At the TPSS level, an IrSb2(010) slab (#14) (thickness t = 9.8 Å) (remark: doubtful: it includes the strain energy of another functional's geometry) shows a surface energy per unit area of 1.1 J m-2.
According to DFT-HSE06, Ni4Ti2Hf2SiGe3 (#8) has a ΔH_mix relative to HfTiNi2Si2 (R3m) and HfTiNi2Ge2 (R3m) of 3.285 meV per atom.
At the DFT-r2SCAN level, P-site Se (Se_P) in YLaP2 (#166) (25% Se doping) shows an electronic density of states near the Fermi level (within about 0.4 eV) of 0.245 states/eV per atom.
According to DFT-HSE06, the (100) surface of AuAg4In (C2/m) (17.3 Å film) (remark: doubtful: the k-mesh, or the interpolation on it, may be too coarse) has a WF of 4.1 eV.
According to HSE06+D3, BiSb3S2Se2Te2 (#6) has a nearest-neighbor distance averaged over Sb atoms of 2.646 angstrom and a nearest-neighbor distance averaged over Bi atoms of 2.701 angstrom.
At the DFT-HSE06 level, CsKUBr6 (F-43m) (remark: doubtful) shows an electronic density of states near the Fermi level (within about 0.4 eV) of 0.467 states/eV per atom and a degree of spin polarisation around E_F of 100 %.
At the DFT-PBEsol level, Pt3Yb (#221) (remark: doubtful: the cells may be in different spin or electronic states, so their differences needn't come from the stated change) shows an electronic density of states near the Fermi level (within about 0.4 eV) of 4.480 states/eV per atom.
At the HISS level, an AgAuSr(110) slab (#62) (thickness t = 6.0 Å) shows an electronic density of states near the Fermi level (within about 0.2 eV) of 0.253 states/eV per atom.
According to DFT-HSE06, Te-site I (I_Te) (site 3 of 4) in Zn2HgSeTe2 (#8) (12.5% I doping) has a calculated maximum gap around the Fermi energy of 0.388 eV and a calculated gap between the highest occupied and lowest unoccupied levels of 0.000 eV.
According to DFT-HSE06, a CrLiCs2Br6(10-10) slab (#164) (thickness t = 6.4 Å) has a largest local spin magnetic moment μ_spin of 2.965 μB.
According to rVV10, a neutral In interstitial in In4AlSb5 (I-4) (40-atom cell, from the pure elements) (remark: doubtful: it includes the strain energy of another functional's geometry) has an E_f of 1.6 eV.
At the SCAN+rVV10 level, In-site Tl (Tl_In) in InNaRb2I4 (#10) (1/4 substitution) shows a calculated maximum gap around the Fermi energy of 3.141 eV and a calculated gap between the highest occupied and lowest unoccupied levels of 3.141 eV.
At the DFT-HSE06 level, the (110) surface of Y2RuCo (Fm-3m) (7.1 Å film) shows a net magnetization of 0.4 μB/atom.
According to N12, neutral antisite Zn on the Cu sublattice (Zn_Cu) (site 2 of 3) in ZnCu4Ca2Si3 (#115) (30-atom cell, chemical potentials of the pure elements) (remark: doubtful: it includes the strain energy of another functional's geometry) has an E_f of 0.0 eV.
At the DFT-PBEsol level, O-site S (S_O) (site 4 of 4) in Cr3Sr4O10 (#139) (10% S doping) (remark: not the ground state) shows an electronic density of states near the Fermi level (within about 0.4 eV) of 0.452 states/eV per atom, a degree of spin polarisation around E_F of 82.61 %, a total magnetization of the cell of 5.882 μB and a largest local spin magnetic moment μ_spin of 1.693 μB.
According to DFT-PBEsol, Co3CrS4 (#215) has an atomic volume of 16 A^3/atom.
According to DFT-HSE06, Pd-site Al (Al_Pd) in Pd2Ta (#71) (1/18 substitution) has an electronic density of states near the Fermi level (within about 0.4 eV) of 0.433 states/eV per atom.
At the r²SCAN+rVV10 level, the (11-20) surface of SrNiF6 (R-3m) (7.1 Å film) shows an EA of 7.3 eV.
According to DFT-HSE06, Ru-site Pd (Pd_Ru) in RuYSi (#129) (1/8 substitution) has a substitution energy E_sub of -0.2 eV.
According to DFT-r2SCAN, a Ga4Cu4Sr(100) slab (#87) (thickness t = 8.3 Å) has a mean nearest-neighbor separation of 2.477 angstrom, a film thickness measured between the outermost atomic centers of 7.470 angstrom and a smallest interatomic separation of 2.370 angstrom.
At the r²SCAN+rVV10 level, Si-site Cu (Cu_Si) in Mn5Si3-type Zr5Si3 (1/12 substitution) shows an electronic density of states near the Fermi level (within about 0.4 eV) of 0.546 states/eV per atom.
According to DFT-HSE06, BiMg2Ba2AsH2 (#11) has a calculated band gap of 1.5 eV.
According to DFT (LDA), Ti-site In (In_Ti) in α2-AlTi3 (1/18 substitution) has a calculated gap between the highest occupied and lowest unoccupied levels of 0.000 eV.
At the r²SCAN+D3(BJ) level, a nanosheet of Mo3S2Se4 (#8) (1 monolayer) (remark: doubtful) shows a VBM depth below vacuum of 5.5 eV.
According to DFT-r2SCAN, neutral antisite Ge on the Ir sublattice (Ge_Ir) in IrRh3Ge4 (#6) (32-atom cell, chemical potentials of the pure elements) has an E_f of 1.3 eV.
At the PET-OMat-S (machine-learned potential) level, Ba3In2Ge4 (C2/m) shows a heat of formation of -0.5 eV per atom.
According to DFT-r2SCAN, AlS (#58) has an atomic volume of 23 A^3/atom.
According to DFT-r2SCAN, P substituting for Se in Zn3Se2Te (I-4m2) (1 in 10) has a lattice parameter along the a axis of 4.098 angstrom, a lattice parameter c of 17.41 angstrom, a mean distance between the dopant and its 4 nearest neighbours of 2.311 angstrom and a ΔV_atom/V_atom of -1.010 %.
According to DFT-PBEsol, a neutral Pb monovacancy (V_Pb) (next to 6 Te) in CdPb4STe4 (#12) (supercell size: 30 atoms) (remark: doubtful: the moment doesn't fit the electron count, so bands are partly filled on this k-mesh) has a total magnetization of the cell of 0.826 μB and a largest local spin magnetic moment μ_spin of 0.058 μB.
According to DFT-r2SCAN, an AlCu2Ag(100) slab (#59) (thickness t = 8.6 Å) has a WF of 4.8 eV.
At the DFT-PBEsol level, Fe2VNb (#123) shows a heat of formation of -0.2 eV per atom.
According to DFT-PBEsol, Re2Zr13Te12 (#8) (dopants far apart) has an electronic density of states near the Fermi level (within about 0.4 eV) of 0.572 states/eV per atom.